We ran r²SCAN with a full core hole on an O atom (neighbours Ga at 1.83 Å (which has 5 O), Zn at 1.88 Å (4 O), Zn at 1.94 Å (4 O)) in amorphous gallium-zinc oxide (1:2 Ga:Zn) (pristine structure from quench run 6, 1 eV line broadening, absolute energy scale set by the measured peak of ZnO) (remark: such values missed their lab check; a learned potential made the glass) and found that its O K-edge absorption threshold (taken at a cross-section of 0.25 Mb) is 532.06 eV, its O K-edge XAS centroid (528–548 eV) is 538.84 eV, its X-ray absorption peak energy Ep (O K edge, 1st of 3 peaks) is 533.7 eV, its energy position of oxygen K-edge XANES peak 2 of 3 is 537.8 eV and its hν at O K-edge XAS peak 3 of 3 is 544.8 eV.
We ran r²SCAN with half a core hole on an O atom (neighbours In at 2.02 Å (which has 5 O), In at 2.04 Å (5 O), In at 2.14 Å (6 O)) in amorphous indium-gallium oxide (2:1 In:Ga) (pristine structure from quench run 6, 1 eV line broadening, absolute energy scale set by the measured peak of ZnO) (remark: such values missed their lab check; a learned potential made the glass) and found that its O K-edge absorption threshold (taken at a cross-section of 0.25 Mb) is 531.24 eV, its O K-edge XAS centroid (528–548 eV) is 538.53 eV, its X-ray absorption peak energy Ep (O K edge, 1st of 2 peaks) is 533.0 eV and its energy position of oxygen K-edge XANES peak 2 of 2 is 538.6 eV.
When the mean spectrum of 56 random O atoms in non-crystalline In–Ga–Zn oxide with [In]:[Ga]:[Zn] = 3:1:2 (defects: none, broadening: 1 eV, energy calibration: ZnO peak (expt.)) is calculated with LAK with a full core hole on r²SCAN geometries (remark: such values missed their lab check; a learned potential made the glass), the O K-edge absorption threshold (taken at a cross-section of 0.25 Mb) is 531.65 eV, the O K-edge XAS centroid (528–548 eV) is 538.42 eV and the position of the only O K-edge absorption peak is 534.0 eV.
When an O atom (neighbours Ga at 1.86 Å (which has 4 O), Ga at 1.89 Å (4 O), Zn at 1.99 Å (4 O); 2.47 Å from the defect) at an O vacancy (charge +2; the missing O was bonded to 2 Ga and 1 Zn; nearest metals Zn at 2.1 Å, Ga at 2.4 Å, Ga at 2.6 Å, Ga at 2.9 Å and Ga at 3.2 Å) in amorphous Ga-Zn oxide (Ga:Zn = 5:1) (1 eV broadening, energy scale calibrated to ZnO's measured peak) is calculated with r²SCAN with half a core hole (remark: such values missed their lab check; a learned potential made the glass), the O K-edge absorption threshold (taken at a cross-section of 0.25 Mb) is 532.81 eV, the O K-edge XAS centroid (528–548 eV) is 538.91 eV, the X-ray absorption peak energy Ep (O K edge, 1st of 2 peaks) is 535.7 eV and the energy position of oxygen K-edge XANES peak 2 of 2 is 542.0 eV.
We ran LAK with a full core hole on r²SCAN geometries on an O atom (of a hydroxyl; neighbours Ga at 1.88 Å (which has 4 O), In at 2.18 Å (6 O); H at 0.969 Å; 0.97 Å from the defect) at interstitial H (charge +1; as a hydroxyl; nearest metals Ga at 2.4 Å, In at 2.6 Å, Zn at 2.7 Å, Ga at 2.9 Å and Zn at 3.4 Å) in amorphous InGaZnO4 of low density (5.24 g/cm³) (1 eV broadening, energy scale calibrated to ZnO's measured peak) (remark: such values missed their lab check; a learned potential made the glass) and found that its O K-edge absorption threshold (taken at a cross-section of 0.25 Mb) is 533.65 eV, its O K-edge XAS centroid (528–548 eV) is 539.39 eV, its X-ray absorption peak energy Ep (O K edge, 1st of 3 peaks) is 535.8 eV, its energy position of oxygen K-edge XANES peak 2 of 3 is 540.3 eV and its hν at O K-edge XAS peak 3 of 3 is 546.4 eV.
We ran r²SCAN with a full core hole on an O atom (neighbours Ga at 1.82 Å (which has 4 O), Ga at 1.90 Å (6 O), Ga at 1.96 Å (6 O)) in Ga₂O₃ (amorphous) (pristine structure from quench run 8, 1 eV line broadening, absolute energy scale set by the measured peak of ZnO) (remark: such values missed their lab check; a learned potential made the glass) and found that its O K-edge absorption threshold (taken at a cross-section of 0.25 Mb) is 532.79 eV, its O K-edge XAS centroid (528–548 eV) is 539.21 eV, its X-ray absorption peak energy Ep (O K edge, 1st of 2 peaks) is 535.1 eV and its energy position of oxygen K-edge XANES peak 2 of 2 is 539.2 eV.
When an O atom (neighbours Ga at 1.85 Å (which has 4 O), In at 2.21 Å (5 O), In at 2.28 Å (6 O), In at 2.32 Å (6 O)) in non-crystalline In–Ga–Zn oxide with [In]:[Ga]:[Zn] = 3:2:1 (pristine structure from quench run 2, 1 eV line broadening, absolute energy scale set by the measured peak of ZnO) is calculated with r²SCAN with a full core hole (remark: such values missed their lab check; a learned potential made the glass), the O K-edge absorption threshold (taken at a cross-section of 0.25 Mb) is 532.32 eV, the O K-edge XAS centroid (528–548 eV) is 538.28 eV, the X-ray absorption peak energy Ep (O K edge, 1st of 3 peaks) is 534.0 eV, the energy position of oxygen K-edge XANES peak 2 of 3 is 536.2 eV and the hν at O K-edge XAS peak 3 of 3 is 538.4 eV.
When an O atom (neighbours In at 2.14 Å (which has 6 O), In at 2.15 Å (5 O), In at 2.15 Å (6 O), In at 2.17 Å (6 O)) in amorphous indium-zinc oxide (5:1 In:Zn) (quench 7, defect-free, rearranged to lower energy, 1 eV broadening, energies calibrated to expt. ZnO peak) is calculated with r²SCAN with half a core hole (remark: such values missed their lab check; a learned potential made the glass), the O K-edge absorption threshold (taken at a cross-section of 0.25 Mb) is 531.76 eV, the O K-edge XAS centroid (528–548 eV) is 538.79 eV, the X-ray absorption peak energy Ep (O K edge, 1st of 4 peaks) is 533.4 eV, the energy position of oxygen K-edge XANES peak 2 of 4 is 535.8 eV, the hν at O K-edge XAS peak 3 of 4 is 540.4 eV and the location of the 4th of 4 maxima in the O K-edge absorption cross-section is 543.6 eV.
We ran r²SCAN with a full core hole on an O atom (neighbours Ga at 1.94 Å (which has 5 O), In at 2.05 Å (4 O), In at 2.17 Å (6 O), In at 2.34 Å (6 O)) in non-crystalline In–Ga–Zn oxide with [In]:[Ga]:[Zn] = 2:2:1 (pristine structure from quench run 7, 1 eV line broadening, absolute energy scale set by the measured peak of ZnO) (remark: such values missed their lab check; a learned potential made the glass) and found that its O K-edge absorption threshold (taken at a cross-section of 0.25 Mb) is 531.69 eV, its O K-edge XAS centroid (528–548 eV) is 538.41 eV, its X-ray absorption peak energy Ep (O K edge, 1st of 2 peaks) is 533.8 eV and its energy position of oxygen K-edge XANES peak 2 of 2 is 538.1 eV.
When an O atom (of a hydroxyl; neighbours Zn at 1.97 Å (which has 4 O), In at 2.11 Å (5 O); H at 0.967 Å; 0.97 Å from the defect) at interstitial H (charge +1; as a hydroxyl; nearest metals Zn at 2.5 Å, In at 2.6 Å, Ga at 2.6 Å, In at 3.3 Å and Ga at 3.4 Å) in non-crystalline In–Ga–Zn oxide with [In]:[Ga]:[Zn] = 4:2:3 (1 eV line broadening, absolute energy scale set by the measured peak of ZnO) is calculated with r²SCAN with a full core hole (remark: such values missed their lab check; a learned potential made the glass; includes a lasting rearrangement of the glass), the O K-edge absorption threshold (taken at a cross-section of 0.25 Mb) is 533.30 eV, the O K-edge XAS centroid (528–548 eV) is 539.23 eV, the X-ray absorption peak energy Ep (O K edge, 1st of 2 peaks) is 536.2 eV and the energy position of oxygen K-edge XANES peak 2 of 2 is 542.5 eV.
When an O atom (neighbours Ga at 1.96 Å (which has 5 O), Zn at 2.08 Å (5 O), In at 2.15 Å (6 O), In at 2.18 Å (5 O)) in non-crystalline In–Ga–Zn oxide with [In]:[Ga]:[Zn] = 1:1:2 (pristine structure from quench run 7, 1 eV line broadening, absolute energy scale set by the measured peak of ZnO) is calculated with r²SCAN with half a core hole (remark: such values missed their lab check; a learned potential made the glass), the O K-edge absorption threshold (taken at a cross-section of 0.25 Mb) is 531.50 eV, the O K-edge XAS centroid (528–548 eV) is 539.11 eV, the X-ray absorption peak energy Ep (O K edge, 1st of 3 peaks) is 534.0 eV, the energy position of oxygen K-edge XANES peak 2 of 3 is 538.9 eV and the hν at O K-edge XAS peak 3 of 3 is 546.9 eV.
We ran r²SCAN with a full core hole on an O atom (neighbours Zn at 1.98 Å (which has 4 O), Ga at 2.00 Å (5 O), Zn at 2.05 Å (4 O), In at 2.28 Å (6 O)) in non-crystalline In–Ga–Zn oxide with [In]:[Ga]:[Zn] = 2:1:3 (pristine structure from quench run 6, 1 eV line broadening, absolute energy scale set by the measured peak of ZnO) (remark: such values missed their lab check; a learned potential made the glass) and found that its O K-edge absorption threshold (taken at a cross-section of 0.25 Mb) is 532.38 eV, its O K-edge XAS centroid (528–548 eV) is 538.06 eV, its X-ray absorption peak energy Ep (O K edge, 1st of 3 peaks) is 534.1 eV, its energy position of oxygen K-edge XANES peak 2 of 3 is 535.5 eV and its hν at O K-edge XAS peak 3 of 3 is 541.8 eV.
We ran r²SCAN with half a core hole on an O atom (neighbours Ga at 1.83 Å (which has 4 O), Ga at 1.94 Å (5 O), Zn at 2.25 Å (5 O), In at 2.38 Å (6 O); 2.39 Å from the defect) at an O vacancy (charge +2; the missing O was bonded to 2 Ga and 1 Zn; nearest metals Zn at 1.6 Å, Ga at 2.4 Å, Ga at 2.7 Å, Zn at 3.5 Å and Ga at 3.5 Å) in non-crystalline In–Ga–Zn oxide with [In]:[Ga]:[Zn] = 2:3:1 (1 eV line broadening, absolute energy scale set by the measured peak of ZnO) (remark: such values missed their lab check; a learned potential made the glass) and found that its O K-edge absorption threshold (taken at a cross-section of 0.25 Mb) is 532.23 eV, its O K-edge XAS centroid (528–548 eV) is 538.93 eV, its X-ray absorption peak energy Ep (O K edge, 1st of 3 peaks) is 534.5 eV, its energy position of oxygen K-edge XANES peak 2 of 3 is 538.7 eV and its hν at O K-edge XAS peak 3 of 3 is 543.8 eV.
When an O atom (neighbours Ga at 1.85 Å (which has 4 O), Ga at 1.86 Å (4 O), Ga at 1.96 Å (5 O); 3.0 Å from the defect) at an O vacancy (charge +2; the missing O was bonded to 3 Ga; nearest metals Ga at 2.2 Å, Ga at 2.6 Å, Ga at 2.6 Å, Ga at 3.1 Å and Ga at 3.2 Å) in amorphous indium-gallium oxide (1:2 In:Ga) (1 eV line broadening, absolute energy scale set by the measured peak of ZnO) is calculated with LAK with a full core hole on r²SCAN geometries (remark: such values missed their lab check; a learned potential made the glass; includes a lasting rearrangement of the glass), the O K-edge absorption threshold (taken at a cross-section of 0.25 Mb) is 532.37 eV, the O K-edge XAS centroid (528–548 eV) is 538.90 eV, the X-ray absorption peak energy Ep (O K edge, 1st of 2 peaks) is 535.2 eV and the energy position of oxygen K-edge XANES peak 2 of 2 is 547.1 eV.
When an O atom (neighbours In at 2.10 Å (which has 6 O), Zn at 2.11 Å (4 O), In at 2.13 Å (6 O), In at 2.15 Å (5 O)) in non-crystalline In–Ga–Zn oxide with [In]:[Ga]:[Zn] = 2:1:1 (pristine structure from quench run 7, 1 eV line broadening, absolute energy scale set by the measured peak of ZnO) is calculated with r²SCAN with half a core hole (remark: such values missed their lab check; a learned potential made the glass), the O K-edge absorption threshold (taken at a cross-section of 0.25 Mb) is 531.36 eV, the O K-edge XAS centroid (528–548 eV) is 538.65 eV, the X-ray absorption peak energy Ep (O K edge, 1st of 2 peaks) is 534.2 eV and the energy position of oxygen K-edge XANES peak 2 of 2 is 538.3 eV.
We ran r²SCAN with a full core hole on an O atom (neighbours Zn at 2.03 Å (which has 5 O), Zn at 2.06 Å (5 O), In at 2.08 Å (5 O), In at 2.32 Å (5 O)) in non-crystalline In–Ga–Zn oxide with [In]:[Ga]:[Zn] = 5:1:3 (pristine structure from quench run 6, 1 eV line broadening, absolute energy scale set by the measured peak of ZnO) (remark: such values missed their lab check; a learned potential made the glass) and found that its O K-edge absorption threshold (taken at a cross-section of 0.25 Mb) is 531.38 eV, its O K-edge XAS centroid (528–548 eV) is 538.54 eV, its X-ray absorption peak energy Ep (O K edge, 1st of 5 peaks) is 533.6 eV, its energy position of oxygen K-edge XANES peak 2 of 5 is 537.5 eV, its hν at O K-edge XAS peak 3 of 5 is 539.5 eV and its location of the 4th of 5 maxima in the O K-edge absorption cross-section is 542.9 eV.
We ran LAK with a full core hole on r²SCAN geometries on an O atom (neighbours Ga at 1.83 Å (which has 4 O), Zn at 1.94 Å (4 O), Zn at 2.02 Å (4 O); 3.4 Å from the defect) at an O vacancy (charge 0; the missing O was bonded to 1 Ga and 3 Zn; nearest metals Ga at 1.6 Å, Zn at 1.8 Å, Zn at 2.5 Å, Zn at 2.7 Å and Ga at 3.6 Å) in amorphous gallium-zinc oxide (1:1 Ga:Zn) (1 eV line broadening, absolute energy scale set by the measured peak of ZnO) (remark: such values missed their lab check; a learned potential made the glass) and found that its O K-edge absorption threshold (taken at a cross-section of 0.25 Mb) is 531.68 eV, its O K-edge XAS centroid (528–548 eV) is 538.84 eV, its X-ray absorption peak energy Ep (O K edge, 1st of 3 peaks) is 534.4 eV, its energy position of oxygen K-edge XANES peak 2 of 3 is 538.0 eV and its hν at O K-edge XAS peak 3 of 3 is 543.6 eV.
When an O atom (neighbours Zn at 1.92 Å (which has 4 O), Zn at 1.99 Å (4 O), Zn at 2.07 Å (5 O), In at 2.14 Å (5 O)) in non-crystalline In–Ga–Zn oxide with [In]:[Ga]:[Zn] = 1:3:6 (pristine structure from quench run 7, 1 eV line broadening, absolute energy scale set by the measured peak of ZnO) is calculated with r²SCAN with half a core hole (remark: such values missed their lab check; a learned potential made the glass), the O K-edge absorption threshold (taken at a cross-section of 0.25 Mb) is 531.71 eV, the O K-edge XAS centroid (528–548 eV) is 538.87 eV, the X-ray absorption peak energy Ep (O K edge, 1st of 3 peaks) is 533.9 eV, the energy position of oxygen K-edge XANES peak 2 of 3 is 537.8 eV and the hν at O K-edge XAS peak 3 of 3 is 541.7 eV.
We ran r²SCAN with a full core hole on an O atom (neighbours In at 2.11 Å (which has 5 O), In at 2.20 Å (5 O), In at 2.21 Å (5 O), In at 2.30 Å (4 O); 2.7 Å from the defect) at an O vacancy (charge 0; the missing O was bonded to 4 In; nearest metals In at 1.5 Å, In at 1.9 Å, In at 2.4 Å, In at 2.6 Å and In at 3.7 Å) in non-crystalline In–Ga–Zn oxide with [In]:[Ga]:[Zn] = 10:1:1 (1 eV line broadening, absolute energy scale set by the measured peak of ZnO) (remark: such values missed their lab check; a learned potential made the glass; includes a lasting rearrangement of the glass) and found that its O K-edge absorption threshold (taken at a cross-section of 0.25 Mb) is 531.38 eV, its O K-edge XAS centroid (528–548 eV) is 538.08 eV, its X-ray absorption peak energy Ep (O K edge, 1st of 2 peaks) is 533.1 eV and its energy position of oxygen K-edge XANES peak 2 of 2 is 536.5 eV.
When an O atom (neighbours Ga at 1.85 Å (which has 4 O), In at 2.06 Å (5 O), In at 2.14 Å (5 O); 2.33 Å from the defect) at an O vacancy (charge +2; the missing O was bonded to 2 In and 1 Ga; nearest metals In at 2.5 Å, Ga at 2.6 Å, In at 2.6 Å, In at 3.2 Å and In at 3.5 Å) in amorphous In-Ga-Zn oxide (In:Ga:Zn = 4:1:1) (1 eV broadening, energy scale calibrated to ZnO's measured peak) is calculated with r²SCAN with a full core hole (remark: such values missed their lab check; a learned potential made the glass), the O K-edge absorption threshold (taken at a cross-section of 0.25 Mb) is 532.07 eV, the O K-edge XAS centroid (528–548 eV) is 538.42 eV, the X-ray absorption peak energy Ep (O K edge, 1st of 3 peaks) is 533.7 eV, the energy position of oxygen K-edge XANES peak 2 of 3 is 538.6 eV and the hν at O K-edge XAS peak 3 of 3 is 544.2 eV.
When an O atom (neighbours Ga at 1.80 Å (which has 4 O), Ga at 1.85 Å (4 O), Ga at 1.93 Å (5 O)) in non-crystalline In–Ga–Zn oxide with [In]:[Ga]:[Zn] = 1:4:1 (pristine structure from quench run 7, 1 eV line broadening, absolute energy scale set by the measured peak of ZnO) is calculated with LAK with a full core hole on r²SCAN geometries (remark: such values missed their lab check; a learned potential made the glass), the O K-edge absorption threshold (taken at a cross-section of 0.25 Mb) is 533.15 eV, the O K-edge XAS centroid (528–548 eV) is 538.84 eV, the X-ray absorption peak energy Ep (O K edge, 1st of 2 peaks) is 535.6 eV and the energy position of oxygen K-edge XANES peak 2 of 2 is 543.9 eV.
We ran r²SCAN with half a core hole on an O atom (neighbours Zn at 1.89 Å (which has 4 O), Zn at 1.93 Å (4 O), Zn at 2.09 Å (4 O), In at 2.11 Å (5 O)) in amorphous indium-zinc oxide (1:3 In:Zn) (pristine structure from quench run 6, 1 eV line broadening, absolute energy scale set by the measured peak of ZnO) (remark: such values missed their lab check; a learned potential made the glass) and found that its O K-edge absorption threshold (taken at a cross-section of 0.25 Mb) is 531.76 eV, its O K-edge XAS centroid (528–548 eV) is 539.19 eV, its X-ray absorption peak energy Ep (O K edge, 1st of 4 peaks) is 534.5 eV, its energy position of oxygen K-edge XANES peak 2 of 4 is 538.9 eV, its hν at O K-edge XAS peak 3 of 4 is 543.0 eV and its location of the 4th of 4 maxima in the O K-edge absorption cross-section is 545.7 eV.
When an O atom (of a hydroxyl; neighbours Zn at 2.02 Å (which has 4 O), Zn at 2.13 Å (5 O), In at 2.24 Å (6 O); H at 0.982 Å; 0.98 Å from the defect) at interstitial H (charge +1; as a hydroxyl; nearest metals Zn at 2.3 Å, In at 2.6 Å, In at 2.6 Å, Zn at 2.6 Å and In at 2.9 Å) in amorphous In-Zn oxide (In:Zn = 2:1) (1 eV broadening, energy scale calibrated to ZnO's measured peak) is calculated with r²SCAN with a full core hole (remark: such values missed their lab check; a learned potential made the glass), the O K-edge absorption threshold (taken at a cross-section of 0.25 Mb) is 533.92 eV, the O K-edge XAS centroid (528–548 eV) is 539.13 eV, the X-ray absorption peak energy Ep (O K edge, 1st of 2 peaks) is 536.7 eV and the energy position of oxygen K-edge XANES peak 2 of 2 is 539.8 eV.
We ran r²SCAN with a full core hole on an O atom (of a hydroxyl; neighbours In at 2.17 Å (which has 5 O), In at 2.37 Å (6 O), In at 2.55 Å (6 O); H at 0.993 Å; 0.99 Å from the defect) at interstitial H (charge +1; as a hydroxyl; nearest metals In at 2.4 Å, Zn at 2.6 Å, In at 2.6 Å, In at 2.9 Å and Ga at 3.0 Å) in non-crystalline In–Ga–Zn oxide with [In]:[Ga]:[Zn] = 3:1:1 (1 eV line broadening, absolute energy scale set by the measured peak of ZnO) (remark: such values missed their lab check; a learned potential made the glass) and found that its O K-edge absorption threshold (taken at a cross-section of 0.25 Mb) is 532.71 eV, its O K-edge XAS centroid (528–548 eV) is 539.12 eV, its X-ray absorption peak energy Ep (O K edge, 1st of 2 peaks) is 538.1 eV and its energy position of oxygen K-edge XANES peak 2 of 2 is 545.9 eV.